Simulation summary

formula & space group & functional & calculated E$_{gap}$ [eV] \\
\hline
ordered Ga$_{0.5}$Al$_{0.5}$N & #31 & GW (G₀W₀@PBE) & 4.36 \\